cristobalite-like boron phosphate, Cu at an interstitial site (Cuᵢ) by r²SCAN with HSE06 band edges (remark: further charges may be stable) -> unpaired electron count at charge +2 1, unpaired electron count at charge +1 0.00, unpaired electron count at charge -1 0.00